Simulation summary

crystal & case & theory & remark & result \\
\hline
InGaZnO$_4$ quenched into the amorphous state at 270 K ps⁻¹ & O atom (bonded to 2 In and 1 Ga; 3.05 Å from the defect) at interstitial H (charge -1; as a hydroxyl; nearest metals In at 2.7 Å, In at 2.8 Å, Ga at 3.2 Å, In at 3.5 Å and Zn at 3.5 Å) & DFT-r2SCAN & such values missed their lab check; a learned potential made the glass; it may ionize in a larger cell; metals trap two of the electrons, and in HSE06 such forms are almost never as stable as charge +1 & nuclear quadrupole coupling constant C_Q of ¹⁷O 5.36 MHz; electric field gradient asymmetry parameter 0.48 \\
amorphous In-Ga-Zn-O (In:Ga:Zn = 2:2:1) & O atom (bonded to 3 In and 1 Zn at 2.00 to 2.37 Å), quenched sample no. 7, free of defects & LAK on r²SCAN geometries & such values missed their lab check; a learned potential made the glass & nuclear quadrupole coupling constant C_Q of ¹⁷O -1.49 MHz \\
amorphous In-Ga-Zn-O (In:Ga:Zn = 4:1:1) & O atom (bonded to 3 In and 1 Zn at 2.03 to 2.33 Å), quenched sample no. 4, free of defects & DFT-r2SCAN & such values missed their lab check; a learned potential made the glass & nuclear quadrupole coupling constant C_Q of ¹⁷O 1.92 MHz; electric field gradient asymmetry parameter 0.39 \\
a-InGaO (In:Ga = 1:2) & O atom (bonded to 3 Ga; 3.70 Å from the defect) at an O vacancy holding two H (charge +2; as one H on metal and a hydroxyl; the missing O was bonded to 4 Ga; nearest metals Ga at 1.8 Å, Ga at 2.0 Å, Ga at 2.2 Å, Ga at 2.2 Å and Ga at 3.3 Å) & DFT-r2SCAN & such values missed their lab check; a learned potential made the glass & nuclear quadrupole coupling constant C_Q of ¹⁷O 4.28 MHz; electric field gradient asymmetry parameter 0.41 \\
amorphous In-Ga-Zn-O (In:Ga:Zn = 1:1:2) & O atom (bonded to 2 Ga and 1 Zn; 3.72 Å from the defect) (the higher in coupling of 2 such) at interstitial H (charge +1; as a hydroxyl; nearest metals Zn at 2.4 Å, Zn at 2.6 Å, Zn at 2.9 Å, In at 2.9 Å and In at 3.4 Å) & LAK on r²SCAN geometries & such values missed their lab check; a learned potential made the glass & nuclear quadrupole coupling constant C_Q of ¹⁷O 5.50 MHz \\
amorphous In-Ga-Zn oxide (In:Ga:Zn = 10:1:1) & O atom (bonded to 3 In and 1 Zn at 2.03 to 2.17 Å), defect-free, quenched sample 3 & DFT-r2SCAN & such values missed their lab check; a learned potential made the glass & nuclear quadrupole coupling constant C_Q of ¹⁷O 2.93 MHz; electric field gradient asymmetry parameter 0.22 \\
amorphous In-Zn oxide (In:Zn = 2:1) & O atom (bonded to 3 In and 1 Zn at 2.04 to 2.57 Å), defect-free, quenched sample 2 & LAK on r²SCAN geometries & such values missed their lab check; a learned potential made the glass & nuclear quadrupole coupling constant C_Q of ¹⁷O 1.74 MHz \\
amorphous In-Ga-Zn oxide (In:Ga:Zn = 2:1:1) & O atom (bonded to 1 In and 2 Ga at 1.86 to 2.05 Å), defect-free, quenched sample 7 & r²SCAN with semicore states & such values missed their lab check; a learned potential made the glass & nuclear quadrupole coupling constant C_Q of ¹⁷O 6.51 MHz \\
amorphous In-Ga-Zn-O (In:Ga:Zn = 4:2:3) & O atom (bonded to 1 In, 1 Ga and 1 Zn at 1.79 to 2.03 Å), quenched sample no. 6, free of defects & HSE06 on r²SCAN geometries & such values missed their lab check; a learned potential made the glass & nuclear quadrupole coupling constant C_Q of ¹⁷O 6.13 MHz \\
amorphous In-Zn oxide (In:Zn = 1:1) & O atom (bonded to 2 In and 2 Zn; 3.74 Å from the defect) at an O vacancy (charge 0; the missing O was bonded to 3 In and 1 Zn; nearest metals In at 2.0 Å, In at 2.4 Å, Zn at 2.6 Å, In at 2.8 Å and Zn at 3.4 Å) & DFT-r2SCAN & such values missed their lab check; a learned potential made the glass & nuclear quadrupole coupling constant C_Q of ¹⁷O -1.13 MHz; electric field gradient asymmetry parameter 0.80 \\
a-InGaO (In:Ga = 1:5) & O atom (bonded to 1 In and 2 Ga; to 2 In and 2 Ga without the defect; 2.20 Å from the defect) at an O vacancy holding one H (charge -1; as H on metal; the missing O was bonded to 1 In and 3 Ga; nearest metals Ga at 1.5 Å, Ga at 2.1 Å, Ga at 2.1 Å, In at 2.3 Å and In at 3.5 Å) & HSE06 on r²SCAN geometries & such values missed their lab check; a learned potential made the glass; metals trap two of the electrons, and in HSE06 such forms are almost never as stable as charge +1 & nuclear quadrupole coupling constant C_Q of ¹⁷O 3.18 MHz \\
amorphous In-Ga-Zn oxide (In:Ga:Zn = 2:1:2) & O atom (bonded to 1 In and 2 Ga; 2.96 Å from the defect) at an O vacancy (charge 0; the missing O was bonded to 1 In and 2 Ga; nearest metals Ga at 1.6 Å, Ga at 1.6 Å, In at 2.7 Å, Ga at 3.2 Å and Zn at 3.3 Å) & DFT-r2SCAN & such values missed their lab check; a learned potential made the glass; the sign means little, as η is near 1 & nuclear quadrupole coupling constant C_Q of ¹⁷O 4.67 MHz; electric field gradient asymmetry parameter 0.90 \\